DFT results

Within r2SCAN+U+rVV10, rubidium sodium nickel chloride (Rb3NaNi2Cl9) (P-3m1) is found to have a ΔE_f of -1.6 eV atom⁻¹.
Within DFT-r2SCAN, Ba2Ag4AuGa3 (P-4m2) is found to have a ΔE_f of -0.3 eV atom⁻¹.
ScPoAt (Pmmn) was studied in r2SCAN+rVV10, where its ΔE_f equals -1.1 eV atom⁻¹.
C5H5N3O4 (P2_1/c) was studied in r2SCAN+rVV10, where its ΔE_f equals -0.4 eV atom⁻¹.
Y3Cu11Si4 (P63/mmc) was studied in DFT-r2SCAN, where its ΔE_f equals -0.3 eV atom⁻¹.
Within DFT-r2SCAN, the Pd-In-Al compound Pd3InAl2 (P4/mmm) is found to have a ΔE_f of -0.8 eV atom⁻¹.
Within DFT-r2SCAN, Y3PtIn3Ge2 (P-62m) is found to have a ΔE_f of -0.9 eV atom⁻¹.
IrH2Cl6 (C2/c) was studied in r2SCAN+rVV10, where its ΔE_f equals -0.6 eV atom⁻¹.
LiBa2EuCu4O8 (Amm2) was studied in DFT-r2SCAN, where its ΔE_f equals -1.8 eV atom⁻¹.
the La-Ag-Zn compound LaAgZn2 (Cmcm) was studied in DFT-r2SCAN, where its ΔE_f equals -0.3 eV atom⁻¹.
Within DFT-r2SCAN, the Sc-Mg-In compound Sc3Mg3In2 (Amm2) is found to have a ΔE_f of -0.2 eV atom⁻¹.
Within DFT-r2SCAN, KHfF5 (Immm) is found to have a ΔE_f of -3.8 eV atom⁻¹.